| formula | space group | case | functional | remark | result | measured |
|---|---|---|---|---|---|---|
| Al3GaPAs3 | Cm | +1.6% [010] uniaxial strain | WC | - | hole effective mass (harmonic mean over directions) 0.220 mₑ; energy relative to the unstrained structure 1.917 meV per atom; uniaxial stress σ (positive in tension) 1.717 GPa | - |
| AlGaIn2O6 | P-6m2 | - | DFT (PBEsol) | - | hole effective mass (harmonic mean over directions) 1.780 mₑ | - |
| TiHfO4 | I-4m2 | - | DFT (PBE) | - | hole effective mass (harmonic mean over directions) 2.671 mₑ | - |
| SnGe2SiO8 | C2/m | (001) plane strained biaxially by +1% | PBEsol+D3 | - | hole effective mass (harmonic mean over directions) 1.399 mₑ | - |
| NbTa3O10 | Pm | at 20 GPa | DFT (PBE) | - | hole effective mass (harmonic mean over directions) 1.771 mₑ | - |
| Al5Y2BN8 | P3m1 | - | vdW-DF-C09 | - | hole effective mass (harmonic mean over directions) 0.886 mₑ | - |
| AlGaInN3 | Cm | - | DFT (PBE) | - | hole effective mass (harmonic mean over directions) 0.467 mₑ | - |
| AgPS2 | R-3 | - | DFT (PBEsol) | - | hole effective mass (harmonic mean over directions) 2.221 mₑ | - |
| AlCuCl4 | P-42c | +3% [001]/[110] shear strain | DFT (PBEsol) | - | hole effective mass (harmonic mean over directions) 2.523 mₑ; energy relative to the unstrained structure 0.818 meV per atom; shearing stress (τ) 0.365 GPa | - |
| Hf3SSe5 | R3 | (0001) plane strained biaxially by +0.5% | DFT (LDA) | - | hole effective mass (harmonic mean over directions) 0.541 mₑ | - |
| GeZrO4 | R-3m | - | DFT (PBEsol) | - | hole effective mass (harmonic mean over directions) 0.967 mₑ; G_Hill 63.76 GPa; aggregate Young's modulus Y (VRH) 174.4 GPa; elastic stiffness coefficient c11 329.5 GPa; elastic stiffness coefficient c12 178.3 GPa | - |
| WSnO5 | Pm | +5.4% [100]/[010] shear strain | DFT (LDA) | doubtful: the cells may differ in a second way, such as a distortion that only some of them made, so their differences needn't come from the stated change | hole effective mass (harmonic mean over directions) 2.215 mₑ | - |
| zinc-blende GaP | F-43m | - | DFT (PBEsol) | - | hole effective mass (harmonic mean over directions) 0.207 mₑ | hole mass = 0.67 m_e (sphalerite) |
| TiSiO4 | P21/c | - | TASK | - | hole effective mass (harmonic mean over directions) 1.756 mₑ | - |
| Mg2TlAlCl8 | Cmmm | - | DFT (PBEsol) | doubtful | hole effective mass (harmonic mean over directions) 0.807 mₑ | - |
| Sn2CaBaO6 | P4/mmm | - | DFT (PBEsol) | doubtful | hole effective mass (harmonic mean over directions) 0.985 mₑ | - |
| Al2InScO6 | P-3m1 | - | DFT (PBE) | - | hole effective mass (harmonic mean over directions) 1.598 mₑ; G_Hill 94.21 GPa; aggregate Young's modulus Y (VRH) 242.2 GPa; elastic stiffness coefficient c11 294.3 GPa; elastic stiffness coefficient c12 135.7 GPa | - |
| Ge5Si3 | R3m | +0.75% [0001] uniaxial strain | GFN1-xTB (tight binding) | doubtful: the gap is so narrow that the bands may be inverted | hole effective mass (harmonic mean over directions) 0.141 mₑ | - |
| Al2CdO4 | Fd-3m | keeping the ZnAl2O4 lattice | DFT (r2SCAN) | doubtful | hole effective mass (harmonic mean over directions) 0.791 mₑ | - |
| W2SSe3 | - | sheet, in-plane uniaxial ε = +3%, ⊥ shortest lattice translation, other dimensions kept constant | GFN1-xTB (tight binding) | - | hole effective mass (harmonic mean over directions) 0.765 mₑ; energy relative to the unstrained structure 8.868 meV per atom; uniaxial stress (tension positive) 2.959 N/m | - |
| Al3YLa2O9 | Cmmm | (001) plane strained biaxially by +2.4% | DFT (PBEsol) | doubtful | hole effective mass (harmonic mean over directions) 0.852 mₑ | - |
| SnTiPb2O6 | Pmm2 | (100) in-plane biaxial strain of +1.5%, no out-of-plane cell relaxation | revPBE | doubtful | hole effective mass (harmonic mean over directions) 0.698 mₑ | - |
| Ge2Y2Te5 | P-3m1 | -1.5% [1-100] uniaxial strain | rev-vdW-DF2 | - | hole effective mass (harmonic mean over directions) 0.343 mₑ; energy relative to the unstrained structure 1.314 meV per atom; uniaxial stress σ (positive in tension) -0.900 GPa | - |
| SiGe | P-3m1 | - | GFN1-xTB (tight binding) | - | hole effective mass (harmonic mean over directions) 0.244 mₑ | - |
| Ga2AlInSe6 | Cm | - | DFT (PBEsol) | - | hole effective mass (harmonic mean over directions) 0.832 mₑ | - |
| CdMg3O4 | Pm-3m | (111) plane strained biaxially by -1% | DFT (r2SCAN) | doubtful | hole effective mass (harmonic mean over directions) 0.724 mₑ | - |
| PbK4Te3 | I4/mcm | - | DFT (r2SCAN) | - | hole effective mass (harmonic mean over directions) 0.235 mₑ | - |
| As2Te3 | - | sheet | DFT (PBE) | - | hole effective mass (harmonic mean over directions) 0.309 mₑ | - |
| Li2GeTeO6 | R3 | - | DFT (PBE) | doubtful | hole effective mass (harmonic mean over directions) 2.144 mₑ | - |
| SnGe3SeTe3 | Cm | +2% biaxial strain in the (001) plane, other dimensions held | AM05 | - | hole effective mass (harmonic mean over directions) 0.309 mₑ | - |
| Zr2CaPbO6 | P4/mmm | - | DFT (PBE) | doubtful | hole effective mass (harmonic mean over directions) 1.867 mₑ | - |
| AlGa3N4 | Pm | -1.2% [010] uniaxial strain | DFT (PBEsol) | - | hole effective mass (harmonic mean over directions) 0.525 mₑ; energy relative to the unstrained structure 1.554 meV per atom; uniaxial stress σ (positive in tension) -3.642 GPa | - |